Simulation summary

formula  functional  remark  result
SiHI* → SiH* + I* on the Si/Ti-terminated C54-TiSi2(131) surface (lattice parameters a < b < c)  rev-vdW-DF2  -  Si–I distance in the transition state, breaking bond 2.94 Å; magnitude of the imaginary frequency at the transition state in the rigid-slab approximation 45 cm⁻¹; total net Bader charge of the adsorbed species in the TS geometry -0.59 e; zero-point energy correction to the forward activation energy -0.01 eV
the reaction SiIN(CH3)2* → SiN(CH3)2* + I* on Si-terminated TiSi(210) (axes b < c < a)  rev-vdW-DF2  -  Si–I distance in the transition state, breaking bond 3.17 Å; magnitude of the imaginary frequency at the transition state in the rigid-slab approximation 52 cm⁻¹; total net Bader charge of the adsorbed species in the TS geometry -0.66 e; zero-point energy correction to the forward activation energy -0.01 eV
the reaction SiCl2I2* → SiCl2I* + I* on Si-terminated ZrSi2(021) (axes c < a < b)  rev-vdW-DF2  the saddle is mainly another motion than the bond's breaking  Si–I distance in the transition state, breaking bond 2.65 Å; magnitude of the imaginary frequency at the transition state in the rigid-slab approximation 7 cm⁻¹; total net Bader charge of the adsorbed species in the TS geometry -0.22 e; zero-point energy correction to the forward activation energy 0.01 eV
elementary step SiClI2* + * → SiClI* + I* on Mo3Si(110) with Si termination  rev-vdW-DF2  -  Si–I distance in the transition state, breaking bond 3.36 Å; magnitude of the imaginary frequency at the transition state in the rigid-slab approximation 64 cm⁻¹; total net Bader charge of the adsorbed species in the TS geometry -0.44 e; zero-point energy correction to the forward activation energy -0.01 eV
SiH3I* → SiH3* + I* on Si/Ti-terminated Ti5Si3(0001)  rev-vdW-DF2  the program warned about an electronic state; it probably has a faster way to split  Si–I distance in the transition state, breaking bond 4.35 Å; magnitude of the imaginary frequency at the transition state in the rigid-slab approximation 42 cm⁻¹; zero-point energy correction to the forward activation energy 0.00 eV
the reaction SiIN(C(CH3)(NCH3))(CH3)* → SiN(C(CH3)(NCH3))(CH3)* + I* on Si-terminated MnP-type RhSi(011) (axes b < a < c)  rev-vdW-DF2  -  Si–I distance in the transition state, breaking bond 3.60 Å; magnitude of the imaginary frequency at the transition state in the rigid-slab approximation 110 cm⁻¹; total net Bader charge of the adsorbed species in the TS geometry 0.06 e; zero-point energy correction to the forward activation energy -0.02 eV
decomposition of adsorbed SiI3OCH(CH2N(CH3)2)(CH3) to adsorbed SiI2OCH(CH2N(CH3)2)(CH3) and an adsorbed iodine atom on the silicon-terminated (111) surface of NiSi2  rev-vdW-DF2  -  Si–I distance in the transition state, breaking bond 2.92 Å; magnitude of the imaginary frequency at the transition state in the rigid-slab approximation 47 cm⁻¹; total net Bader charge of the adsorbed species in the TS geometry -0.53 e; zero-point energy correction to the forward activation energy -0.03 eV
cleavage of surface-bound SiI into adsorbed I and Si atoms on the Co/Si-terminated (100) facet of CoSi  rev-vdW-DF2  -  Si–I distance in the transition state, breaking bond 4.33 Å; magnitude of the imaginary frequency at the transition state in the rigid-slab approximation 27 cm⁻¹; total net Bader charge of the adsorbed species in the TS geometry -0.14 e; zero-point energy correction to the forward activation energy 0.00 eV
SiHI(ads) → SiH(ads) + I(ads) on Si-terminated PtSi(011) (axes b < a < c)  rev-vdW-DF2  -  Si–I distance in the transition state, breaking bond 2.87 Å; magnitude of the imaginary frequency at the transition state in the rigid-slab approximation 48 cm⁻¹; total net Bader charge of the adsorbed species in the TS geometry 0.16 e; zero-point energy correction to the forward activation energy -0.03 eV
elementary step SiH2I2* + * → SiH2I* + I* on CoSi2(111) with Si termination  rev-vdW-DF2  -  Si–I distance in the transition state, breaking bond 2.67 Å; magnitude of the imaginary frequency at the transition state in the rigid-slab approximation 138 cm⁻¹; total net Bader charge of the adsorbed species in the TS geometry 0.06 e; zero-point energy correction to the forward activation energy -0.03 eV
dissociation of adsorbed SiF2I2 into SiF2I* and I* on Si-terminated t-WSi2(112) (tetragonal)  rev-vdW-DF2  -  Si–I distance in the transition state, breaking bond 2.49 Å; magnitude of the imaginary frequency at the transition state in the rigid-slab approximation 79 cm⁻¹; total net Bader charge of the adsorbed species in the TS geometry -0.17 e; zero-point energy correction to the forward activation energy -0.02 eV
elementary step SiI2N(CH3)2* + * → SiIN(CH3)2* + I* on TaSi2(10-12) with Si termination  rev-vdW-DF2  -  Si–I distance in the transition state, breaking bond 3.27 Å; magnitude of the imaginary frequency at the transition state in the rigid-slab approximation 48 cm⁻¹; total net Bader charge of the adsorbed species in the TS geometry -0.72 e; zero-point energy correction to the forward activation energy -0.02 eV
reaction SiClI2* → SiClI* + I* on Ru/Si-terminated CsCl-type RuSi(110)  rev-vdW-DF2  -  Si–I distance in the transition state, breaking bond 3.27 Å; magnitude of the imaginary frequency at the transition state in the rigid-slab approximation 10 cm⁻¹; total net Bader charge of the adsorbed species in the TS geometry -0.06 e; zero-point energy correction to the forward activation energy -0.01 eV
elementary step SiI2CH3* + * → SiICH3* + I* on NbSi2(10-12) with Si termination  rev-vdW-DF2  -  Si–I distance in the transition state, breaking bond 3.29 Å; magnitude of the imaginary frequency at the transition state in the rigid-slab approximation 68 cm⁻¹; total net Bader charge of the adsorbed species in the TS geometry -0.43 e; zero-point energy correction to the forward activation energy -0.01 eV
I loss from cyclo[C(CH2CH3)(SiI)CHCHCHCH]* to the surface, giving cyclo[C(CH2CH3)(Si)CHCHCHCH]* + I*, on Ni/Si-terminated NiSi(111)  rev-vdW-DF2  the saddle has no imaginary mode on a rigid slab; the surface itself rearranges; the barrier may be too low, as DFT didn't follow the whole path  Si–I distance in the transition state, breaking bond 3.29 Å; total net Bader charge of the adsorbed species in the TS geometry -1.10 e; zero-point energy correction to the forward activation energy 0.00 eV
reaction SiI2N(C(CH3)(NCH3))(CH3)* → SiIN(C(CH3)(NCH3))(CH3)* + I* on Sc/Si-terminated ScSi(010) (axes c < a < b)  rev-vdW-DF2  the program warned about an electronic state; the saddle is mainly another motion than the bond's breaking  Si–I distance in the transition state, breaking bond 2.79 Å; magnitude of the imaginary frequency at the transition state in the rigid-slab approximation 28 cm⁻¹; total net Bader charge of the adsorbed species in the TS geometry -1.90 e; zero-point energy correction to the forward activation energy 0.00 eV
SiH2I* → SiH2* + I* on Mo(110)  rev-vdW-DF2  the saddle is mainly another motion than the bond's breaking  Si–I distance in the transition state, breaking bond 2.50 Å; magnitude of the imaginary frequency at the transition state in the rigid-slab approximation 30 cm⁻¹; total net Bader charge of the adsorbed species in the TS geometry -0.45 e; zero-point energy correction to the forward activation energy -0.01 eV
loss of iodine to the surface, cyclo[C(CH2CH3)(SiI3)CHCHCHCH]* → cyclo[C(CH2CH3)(SiI2)CHCHCHCH]* + I*, on Ni-terminated δ-Ni2Si(100) (axes b < a < c)  rev-vdW-DF2  -  Si–I distance in the transition state, breaking bond 2.54 Å; magnitude of the imaginary frequency at the transition state in the rigid-slab approximation 51 cm⁻¹; total net Bader charge of the adsorbed species in the TS geometry -0.14 e; zero-point energy correction to the forward activation energy -0.01 eV
dissociation of adsorbed SiF2I2 into SiF2I* and I* on Si-terminated t-MoSi2(112) (tetragonal)  rev-vdW-DF2  -  Si–I distance in the transition state, breaking bond 2.50 Å; magnitude of the imaginary frequency at the transition state in the rigid-slab approximation 80 cm⁻¹; total net Bader charge of the adsorbed species in the TS geometry -0.19 e; zero-point energy correction to the forward activation energy -0.02 eV